[DFT-HSE06] minium (trilead tetraoxide): calculated direct band gap = 2.18 eV
[DFT-HSE06] Ga2Mg3Te4O18 (R32): calculated direct band gap = 3.92 eV, bandgap calculated with spin–orbit coupling (SOC) = 3.89 eV
[DFT-HSE06] BiAlO4 (P-421m): calculated direct band gap = 1.29 eV
[DFT-PBEsol] Ca12Si3O20H4 (P4/n): calculated direct band gap = 4.05 eV